Calculated properties

r²SCAN run on Sc2Pt4GeSi (Amm2) finished: second-order elastic constant C11 = 381 GPa, second-order elastic constant C12 = 136 GPa, second-order elastic constant C13 = 99.9 GPa, second-order elastic constant C22 = 224 GPa, second-order elastic constant C23 = 166 GPa, second-order elastic constant C33 = 235 GPa
r2SCAN+rVV10 run on C12H12N2O4 (No. 2) finished: second-order elastic constant C44 = 12.5 GPa, second-order elastic constant C55 = 11.6 GPa, second-order elastic constant C66 = 6.7 GPa, second-order elastic constant C14 = 0.4 GPa, second-order elastic constant C15 = 0.8 GPa, second-order elastic constant C16 = 1.2 GPa
r2SCAN+U+rVV10 run on MnSn2(BO3)2 (C2/m) finished: second-order elastic constant C11 = 91.7 GPa, second-order elastic constant C12 = 21.5 GPa, second-order elastic constant C13 = 20.1 GPa, second-order elastic constant C22 = 127 GPa, second-order elastic constant C23 = 9.7 GPa, second-order elastic constant C33 = 42.2 GPa
r2SCAN+rVV10 run on ordered PtTe0.5Se1.5 (No. 12) finished: second-order elastic constant C11 = 47.1 GPa, second-order elastic constant C12 = 31.0 GPa, second-order elastic constant C13 = 40.3 GPa, second-order elastic constant C22 = 136 GPa, second-order elastic constant C23 = 30.0 GPa, second-order elastic constant C33 = 60.7 GPa
r²SCAN run on LaIr2P2 (No. 129) finished: second-order elastic constant C11 = 285 GPa, second-order elastic constant C12 = 140 GPa, second-order elastic constant C13 = 129 GPa, second-order elastic constant C33 = 304 GPa, second-order elastic constant C44 = 99.9 GPa, second-order elastic constant C66 = 100 GPa
r²SCAN run on Ag2Au6Zn3 (No. 12) finished: second-order elastic constant C44 = 49.9 GPa, second-order elastic constant C55 = 28.6 GPa, second-order elastic constant C66 = 47.8 GPa, second-order elastic constant C15 = 1.7 GPa, second-order elastic constant C25 = -3.7 GPa, second-order elastic constant C35 = -1.1 GPa
r2SCAN+U run on Ca5MnO6 (No. 12) finished: second-order elastic constant C44 = 76.5 GPa, second-order elastic constant C55 = 78.1 GPa, second-order elastic constant C66 = 76.9 GPa, second-order elastic constant C15 = 0.5 GPa, second-order elastic constant C25 = -1.7 GPa, second-order elastic constant C35 = -0.1 GPa
r²SCAN run on Ca3Cu2Ga4 (C2/m) finished: second-order elastic constant C44 = 46.3 GPa, second-order elastic constant C55 = 27.0 GPa, second-order elastic constant C66 = 43.3 GPa, second-order elastic constant C15 = -18.0 GPa, second-order elastic constant C25 = -3.5 GPa, second-order elastic constant C35 = -19.7 GPa
r2SCAN+rVV10 run on BaBSe3 (No. 12) finished: second-order elastic constant C44 = 6.8 GPa, second-order elastic constant C55 = 7.8 GPa, second-order elastic constant C66 = 11.3 GPa, second-order elastic constant C15 = -7.5 GPa, second-order elastic constant C25 = -7.4 GPa, second-order elastic constant C35 = -1.8 GPa
r²SCAN run on Ca9Sn3N2 (No. 164) finished: second-order elastic constant C11 = 91.1 GPa, second-order elastic constant C12 = 25.7 GPa, second-order elastic constant C13 = 16.6 GPa, second-order elastic constant C33 = 97.5 GPa, second-order elastic constant C44 = 23.9 GPa, second-order elastic constant C14 = -10.3 GPa
r2SCAN+rVV10 run on C16H13ClN2S (No. 2) finished: second-order elastic constant C44 = 10.0 GPa, second-order elastic constant C55 = 8.0 GPa, second-order elastic constant C66 = 5.5 GPa, second-order elastic constant C14 = 2.8 GPa, second-order elastic constant C15 = -1.6 GPa, second-order elastic constant C16 = -0.2 GPa
r2SCAN+rVV10 run on Ba3NSe (No. 15) finished: second-order elastic constant C11 = 48.6 GPa, second-order elastic constant C12 = 21.6 GPa, second-order elastic constant C13 = 16.0 GPa, second-order elastic constant C22 = 41.6 GPa, second-order elastic constant C23 = 17.8 GPa, second-order elastic constant C33 = 29.5 GPa
r²SCAN run on Ca2Fe3B5 (No. 5) finished: second-order elastic constant C46 = 5.2 GPa
r²SCAN run on sodium bisulfide (NaSH) (No. 11) finished: second-order elastic constant C11 = 37.1 GPa, second-order elastic constant C12 = 17.8 GPa, second-order elastic constant C13 = 10.8 GPa, second-order elastic constant C22 = 37.7 GPa, second-order elastic constant C23 = 17.1 GPa, second-order elastic constant C33 = 40.7 GPa
r²SCAN run on BaNiN (P4/mmm) finished: second-order elastic constant C11 = 116 GPa, second-order elastic constant C12 = 58.5 GPa, second-order elastic constant C13 = 19.8 GPa, second-order elastic constant C33 = 417 GPa, second-order elastic constant C44 = 17.5 GPa, second-order elastic constant C66 = 50.2 GPa
r²SCAN run on Au3Zn8 (No. 12) finished: second-order elastic constant C46 = 3.4 GPa
r2SCAN+U+rVV10 run on C2H14Mn2N2O10P2 (No. 1) finished: second-order elastic constant C44 = 13.1 GPa, second-order elastic constant C55 = 19.1 GPa, second-order elastic constant C66 = 18.8 GPa, second-order elastic constant C14 = 1.6 GPa, second-order elastic constant C15 = -5.3 GPa, second-order elastic constant C16 = -18.4 GPa
r²SCAN run on HoHP4O12 (No. 14) finished: second-order elastic constant C44 = 22.4 GPa, second-order elastic constant C55 = 32.1 GPa, second-order elastic constant C66 = 40.3 GPa, second-order elastic constant C15 = 13.1 GPa, second-order elastic constant C25 = 2.7 GPa, second-order elastic constant C35 = 9.3 GPa
r²SCAN run on BaSrSiO4 (No. 11) finished: second-order elastic constant C46 = -5.4 GPa
r²SCAN run on Sr3V2H2O5 (Immm) finished: second-order elastic constant C11 = 200 GPa, second-order elastic constant C12 = 50.0 GPa, second-order elastic constant C13 = 56.2 GPa, second-order elastic constant C22 = 289 GPa, second-order elastic constant C23 = 86.4 GPa, second-order elastic constant C33 = 266 GPa
r2SCAN+rVV10 run on C10H14CdN4O4 (P-1) finished: second-order elastic constant C11 = 37.8 GPa, second-order elastic constant C12 = 12.0 GPa, second-order elastic constant C13 = 11.6 GPa, second-order elastic constant C22 = 20.8 GPa, second-order elastic constant C23 = 8.1 GPa, second-order elastic constant C33 = 20.6 GPa
r²SCAN run on Sr2Rh12Ge7 (No. 174) finished: second-order elastic constant C11 = 244 GPa, second-order elastic constant C12 = 134 GPa, second-order elastic constant C13 = 133 GPa, second-order elastic constant C33 = 229 GPa, second-order elastic constant C44 = 88.3 GPa
r²SCAN run on LaPdPt (No. 74) finished: second-order elastic constant C44 = 57.8 GPa, second-order elastic constant C55 = 51.9 GPa, second-order elastic constant C66 = 33.3 GPa
r²SCAN run on LaMnAlGe2 (No. 119) finished: second-order elastic constant C11 = 158 GPa, second-order elastic constant C12 = 42.9 GPa, second-order elastic constant C13 = 44.8 GPa, second-order elastic constant C33 = 128 GPa, second-order elastic constant C44 = 48.5 GPa, second-order elastic constant C66 = 68.1 GPa